{"compound": "KErTe2", "space_group": "R-3m, No. 166", "method": "r2SCAN", "mean Fermi velocity [10⁵ m/s]": 0.755, "spin polarisation near the Fermi level [%]": -83.40, "largest spin moment on one atom [μB]": 2.687}
{"compound": "LiSr2CuO4", "space_group": "P4/mmm, No. 123", "system": "neutral copper vacancy defect, 32-atom supercell, elemental reference states", "method": "SevenNet-l3i5 (machine-learned potential)", "defect formation energy [eV]": 3.9}
{"compound": "Sr4O3F2", "space_group": "C2/m, No. 12", "system": "(010) surface plane, 7.2 Å thick layer", "method": "LDA", "remark": "doubtful: it includes the strain energy of another functional's geometry", "surface energy [J/m²]": 1.1}
{"compound": "KLaNb2O6", "space_group": "I-42m", "method": "PBEsol", "volume [Å³ per atom]": 13}